{"compound": "ZrNi2Te3 (zirconium nickel telluride)", "space_group": "No. 11", "method": "DFT (LDA)", "density of states within about 0.4 eV of the Fermi level [states/eV per atom]": 0.811}
{"compound": "LaH2Cl", "space_group": "R-3m", "method": "PET-OMat-S+D3(BJ) (machine-learned potential)", "lowest optical phonon at the zone centre (negative if imaginary) [cm⁻¹]": 50.26}